{"formula": "orthorhombic BaTiO3", "case": "-1.2% biaxial strain parallel to (001)", "xc": "GGA-PBEsol", "electron band mass [m₀]": 0.66, "measured": "unstrained BaTiO3 (P4mm): electron mass 6.5 m_e"}
{"formula": "Cd2SSe", "sg": "No. 115", "xc": "revPBE", "electron band mass [m₀]": 0.09}